DFT results

intermetallic FeCu₃ in I4/mmm, #139, in the unit cell of FeIr₃
functional: PBEsol+DMFT
maximum dynamically screened moment of a d shell in the paramagnetic state: 2.694 Bohr magnetons
max. d-shell μ_inst: 2.809 Bohr magnetons

intermetallic Mo₃Au₅ in Cmmm, #65
functional: PBEsol+DMFT
maximum dynamically screened moment of a d shell in the paramagnetic state: 0.472 Bohr magnetons
max. d-shell μ_inst: 1.906 Bohr magnetons
effective mass enhancement: 1.250